Calculated properties

r²SCAN+D4 predicts that Mg<sub>2</sub>Cu<sub>3</sub>Zn [P6<sub>3</sub>/mmc] has a DOS within ~0.4 eV of E<sub>F</sub> of 0.330 states/eV per atom.
SevenNet-0 (machine-learned potential) predicts that the neutral point defect Vac<sub>N</sub> (3-fold site) in AlB<sub>4</sub>N<sub>5</sub> [I-4] (pure-element reservoirs, 30-atom supercell) has a defect formation enthalpy ΔH<sub>f</sub> of 5.1 eV.
r²SCAN predicts that Sc<sub>8</sub>CoAu<sub>5</sub>Cu<sub>2</sub> [I4/mmm] has a magnetic moment of 0.1 μ_B/atom.
HSE06 gives the Nb<sub>3</sub>N (100) surface [Pnma] (8.2 Å thin film) a vacuum work function of 3.6 eV.
PBEsol predicts that Ag<sub>4</sub>Au<sub>4</sub>Al [Cm] has a DOS within ~0.4 eV of E<sub>F</sub> of 0.297 states/eV per atom, a max. Γ phonon freq. (computed cell) of 197.5 1/cm and an Ag<sub>8</sub>Al–Au<sub>8</sub>Al mixing energy (I4/mmm endmembers as reference) of -47.01 meV atom⁻¹.
r²SCAN+D3(BJ)-ATM+SOC predicts that MgZr<sub>2</sub>Sn [I4/mmm] has a DOS within ~0.2 eV of E<sub>F</sub> of 0.551 states/eV per atom and a mean Fermi speed of 4.535 10⁵ m/s.
PBEsol gives the (11-20) surface of La2Ni2GeSi [P-6m2] (8.1 Å film) a surface energy γ of 1.5 J/m².
HSEsol predicts that the neutral point defect As<sub>Sc</sub> (next to 3 As and 3 Te) in Sc<sub>8</sub>SiAs<sub>3</sub>Te<sub>4</sub> [R-3m] (32 atoms per supercell) has a DOS within ~0.4 eV of E<sub>F</sub> of 0.299 states/eV per atom.
HSE06 gives a neutral Sb vacancy (site 1 of 5) in Ga6PSb5 [Pm] (24-atom cell) a DOS within ~0.4 eV of E<sub>F</sub> of 0.218 states/eV per atom.
r²SCAN+D3(BJ) gives TaSn<sub>3</sub>S<sub>4</sub>Se<sub>4</sub> [Pm] a cell volume per atom of 25 A^3/atom.
rev-vdW-DF2 predicts that Sc2AsPS8 [P1] has an E<sub>f</sub> of -1.0 eV per atom.
LDA gives the point defect Pt<sub>Ir</sub> in K<sub>2</sub>NaIrH<sub>6</sub> [Fm-3m] (site fraction 1/4) (remark: doubtful: it includes the strain energy of another functional's geometry) a substitutional energy of 0.7 eV.